rutile GeO₂ (P42/mnm) containing 1.5×10²¹ cm⁻³ substitutional Sb on Ge sites (4.17% site fraction), periodically repeated neutral dopants, lattice constants fixed at the undoped r2SCAN values, no SOC by r2SCAN (remark: not checked against measurements) => band velocity relative to the undoped band's (corrected for the array's band folding, at the Fermi surface) 1.02, spectral weight kept by the unfolded band (at the Fermi surface) 92 %, share of the band on Sb (at the Fermi surface) 8.2 %, share of the band on the replaced atom before doping (at the Fermi surface) 2.3 %
3C-SiC (F-43m) with B on 1.56% of the Si sites (7.6×10²⁰ cm⁻³), periodic array of neutral dopants, at the undoped r2SCAN lattice, no spin-orbit coupling by LAK on r²SCAN geometries (remark: not checked against measurements) => band velocity relative to the undoped band's (corrected for the array's band folding, at the Fermi surface) 0.96, spectral weight kept by the unfolded band (at the Fermi surface) 91 %, share of the band on B (at the Fermi surface) 1.5 %, share of the band on the replaced atom before doping (at the Fermi surface) 0.4 %
S-substituted SiGe (F-43m, 1.56% S occupancy on the Si site, 3.7×10²⁰ cm⁻³), ordered alloy, neutral dopants in a periodic supercell, undoped r2SCAN lattice parameters, -43m site symmetry, without SOC by LAK on r²SCAN geometries (remark: not checked against measurements; another form is close in energy, and other methods may prefer it; its carriers are neither clearly free nor bound) => band velocity relative to the undoped band's (corrected for the array's band folding, conduction band, at the level that one electron per dopant would reach) 0.95, spectral weight kept by the unfolded band (conduction band, at the level that one electron per dopant would reach) 75 %, share of the band on S (conduction band, at the level that one electron per dopant would reach) 4.0 %, share of the band on the replaced atom before doping (conduction band, at the level that one electron per dopant would reach) 0.7 %
P-4m2 Si₃Ge with 1.9×10²⁰ B atoms/cm³ occupying 0.521% of the Si positions, ordered alloy, neutral dopants repeated periodically, site with 4 Si neighbors, r2SCAN lattice constants of the undoped host, site symmetry -42m, SOC neglected by TASK on r²SCAN geometries (remark: not checked against measurements; another form is close in energy, and other methods may prefer it) => band velocity relative to the undoped band's (corrected for the array's band folding, at the Fermi surface) 1, spectral weight kept by the unfolded band (at the Fermi surface) 96 %, share of the band on B (at the Fermi surface) 0.8 %, share of the band on the replaced atom before doping (at the Fermi surface) 0.3 %
Te-doped 2H-WSe₂ (P63/mmc) with 2.08% of Se sites substituted (6.7×10²⁰ cm⁻³), layered bulk, neutral dopants in a periodic supercell, undoped r2SCAN+rVV10 lattice parameters, without SOC by LAK on r²SCAN+rVV10 geometries (remark: not checked against measurements) => band velocity relative to the undoped band's (corrected for the array's band folding, conduction band, at the level that one electron per dopant would reach) 1, spectral weight kept by the unfolded band (conduction band, at the level that one electron per dopant would reach) 99 %, share of the band on Te (conduction band, at the level that one electron per dopant would reach) 1.1 %, share of the band on the replaced atom before doping (conduction band, at the level that one electron per dopant would reach) 0.5 %
P6_3mc ZnO with a substitutional Y_Zn concentration of 5.9×10²⁰ cm⁻³ (1.39% of Zn sites), periodically repeated neutral dopants, lattice constants fixed at the undoped r2SCAN values, no SOC by LAK on r²SCAN geometries (remark: not checked against measurements) => band velocity relative to the undoped band's (corrected for the array's band folding, at the Fermi surface) 0.99, spectral weight kept by the unfolded band (at the Fermi surface) 98 %, share of the band on Y (at the Fermi surface) 0.8 %, share of the band on the replaced atom before doping (at the Fermi surface) 0.7 %
anatase TiO2 (I41/amd) with Cl on 0.781% of the O sites (4.6×10²⁰ cm⁻³), periodic array of neutral dopants, at the undoped r2SCAN lattice, site symmetry m, no spin-orbit coupling by r2SCAN (remark: not checked against measurements; another form is close in energy, and other methods may prefer it) => band velocity relative to the undoped band's (corrected for the array's band folding, at the Fermi surface) 0.96, spectral weight kept by the unfolded band (at the Fermi surface) 96 %, share of the band on Cl (at the Fermi surface) 0.1 %, share of the band on the replaced atom before doping (at the Fermi surface) 0.0 %
Si3Ge (P-4m2) with Ga on 0.694% of the Si sites (2.5×10²⁰ cm⁻³), ordered alloy, periodic array of neutral dopants, site beside 2 Si and 2 Ge, at the undoped r2SCAN lattice, site symmetry mm2, no spin-orbit coupling by r2SCAN (remark: not checked against measurements; another form is close in energy, and other methods may prefer it) => band velocity relative to the undoped band's (corrected for the array's band folding, at the Fermi surface) 0.98, spectral weight kept by the unfolded band (at the Fermi surface) 94 %, share of the band on Ga (at the Fermi surface) 2.3 %, share of the band on the replaced atom before doping (at the Fermi surface) 0.5 %